{"formula": "gaseous Sc(OH)", "case": "name: hydroxoscandium", "xc": "binary-encounter-Bethe (BEB) theory on G0W0 levels//ωB97X-D3(BJ)", "remark": "not checked against measurements; spin-contaminated", "total electron ionization cross section at 8 eV [Å²]": 0.945, "total electron ionization cross section at 10 eV [Å²]": 1.86, "total electron ionization cross section at 12 eV [Å²]": 2.57, "total electron ionization cross section at 15 eV [Å²]": 3.69, "total electron ionization cross section at 20 eV [Å²]": 5.04, "total electron ionization cross section at 30 eV [Å²]": 6.47}
{"formula": "gaseous Ir(N2)", "case": "name: (dinitrogen)iridium", "xc": "binary-encounter-Bethe (BEB) theory on G0W0 levels//ωB97X-D3(BJ)", "remark": "not checked against measurements", "total electron ionization cross section at 8 eV [Å²]": 0.0203, "total electron ionization cross section at 10 eV [Å²]": 0.806, "total electron ionization cross section at 12 eV [Å²]": 2.04, "total electron ionization cross section at 15 eV [Å²]": 3.61, "total electron ionization cross section at 20 eV [Å²]": 5.86, "total electron ionization cross section at 30 eV [Å²]": 8.78}
{"formula": "gaseous YH(NEtMe)2", "case": "name: bis(ethylmethylamido)hydridoyttrium", "xc": "binary-encounter-Bethe (BEB) theory on G0W0 levels//ωB97X-D3(BJ)", "remark": "not checked against measurements", "total electron ionization cross section at 8 eV [Å²]": 0.0262, "total electron ionization cross section at 10 eV [Å²]": 1.12, "total electron ionization cross section at 12 eV [Å²]": 2.72, "total electron ionization cross section at 15 eV [Å²]": 5.93, "total electron ionization cross section at 20 eV [Å²]": 12.4, "total electron ionization cross section at 30 eV [Å²]": 21.2}
{"formula": "gaseous TaCl3(OiPr)", "case": "name: trichloro(isopropoxo)tantalum", "xc": "binary-encounter-Bethe (BEB) theory on G0W0 levels//ωB97X-D3(BJ)", "remark": "not checked against measurements", "total electron ionization cross section at 8 eV [Å²]": 0.117, "total electron ionization cross section at 10 eV [Å²]": 0.372, "total electron ionization cross section at 12 eV [Å²]": 0.756, "total electron ionization cross section at 15 eV [Å²]": 3.57, "total electron ionization cross section at 20 eV [Å²]": 9.44, "total electron ionization cross section at 30 eV [Å²]": 17.5}
{"formula": "gaseous Ga(Me-amd)", "case": "name: (N,N'-dimethylacetamidinato)gallium", "xc": "binary-encounter-Bethe (BEB) theory on G0W0 levels//ωB97X-D3(BJ)", "remark": "not checked against measurements", "total electron ionization cross section at 8 eV [Å²]": 0.110, "total electron ionization cross section at 10 eV [Å²]": 0.985, "total electron ionization cross section at 12 eV [Å²]": 1.94, "total electron ionization cross section at 15 eV [Å²]": 3.88, "total electron ionization cross section at 20 eV [Å²]": 8.00, "total electron ionization cross section at 30 eV [Å²]": 13.8}
{"formula": "gaseous Ni(CO)2(SMe2)", "case": "name: dicarbonyl(dimethyl sulfide)nickel", "xc": "binary-encounter-Bethe (BEB) theory on G0W0 levels//ωB97X-D3(BJ)", "remark": "not checked against measurements", "total electron ionization cross section at 8 eV [Å²]": 0.155, "total electron ionization cross section at 10 eV [Å²]": 0.836, "total electron ionization cross section at 12 eV [Å²]": 1.63, "total electron ionization cross section at 15 eV [Å²]": 2.97, "total electron ionization cross section at 20 eV [Å²]": 6.83, "total electron ionization cross section at 30 eV [Å²]": 12.9}
{"formula": "gaseous W(NtBu)2(NMe2)", "case": "name: bis(tert-butylimido)(dimethylamido)tungsten", "xc": "binary-encounter-Bethe (BEB) theory on G0W0 levels//ωB97X-D3(BJ)", "remark": "not checked against measurements", "total electron ionization cross section at 8 eV [Å²]": 0.0969, "total electron ionization cross section at 10 eV [Å²]": 1.10, "total electron ionization cross section at 12 eV [Å²]": 2.82, "total electron ionization cross section at 15 eV [Å²]": 7.41, "total electron ionization cross section at 20 eV [Å²]": 17.2, "total electron ionization cross section at 30 eV [Å²]": 30.7}
{"formula": "gaseous ZrCl2", "case": "name: zirconium dichloride", "xc": "binary-encounter-Bethe (BEB) theory on G0W0 levels//ωB97X-D3(BJ)", "remark": "not checked against measurements", "total electron ionization cross section at 8 eV [Å²]": 0.0618, "total electron ionization cross section at 10 eV [Å²]": 0.596, "total electron ionization cross section at 12 eV [Å²]": 1.11, "total electron ionization cross section at 15 eV [Å²]": 3.26, "total electron ionization cross section at 20 eV [Å²]": 6.32, "total electron ionization cross section at 30 eV [Å²]": 9.83}
{"formula": "gaseous GaMe(OtBu)", "case": "name: (tert-butoxo)(methyl)gallium", "xc": "binary-encounter-Bethe (BEB) theory on G0W0 levels//ωB97X-D3(BJ)", "remark": "not checked against measurements", "total electron ionization cross section at 8 eV [Å²]": 0.0664, "total electron ionization cross section at 10 eV [Å²]": 0.341, "total electron ionization cross section at 12 eV [Å²]": 0.965, "total electron ionization cross section at 15 eV [Å²]": 2.89, "total electron ionization cross section at 20 eV [Å²]": 7.41, "total electron ionization cross section at 30 eV [Å²]": 13.8}
{"formula": "gaseous Mo(C4H6)(CO)", "case": "name: (butadiene)(carbonyl)molybdenum", "xc": "binary-encounter-Bethe (BEB) theory on G0W0 levels//ωB97X-D3(BJ)", "remark": "not checked against measurements", "total electron ionization cross section at 8 eV [Å²]": 0.486, "total electron ionization cross section at 10 eV [Å²]": 1.74, "total electron ionization cross section at 12 eV [Å²]": 3.22, "total electron ionization cross section at 15 eV [Å²]": 5.75, "total electron ionization cross section at 20 eV [Å²]": 10.3, "total electron ionization cross section at 30 eV [Å²]": 16.3}
{"formula": "gaseous Te(NHMe)(NEtMe)", "case": "name: (ethylmethylamido)(methylamido)tellurium", "xc": "binary-encounter-Bethe (BEB) theory on Hartree-Fock orbitals with an ωB97M-V threshold", "remark": "not checked against measurements", "total electron ionization cross section at 8 eV [Å²]": 0.0241, "total electron ionization cross section at 10 eV [Å²]": 0.811, "total electron ionization cross section at 12 eV [Å²]": 1.88, "total electron ionization cross section at 15 eV [Å²]": 3.84, "total electron ionization cross section at 20 eV [Å²]": 8.09, "total electron ionization cross section at 30 eV [Å²]": 14.3}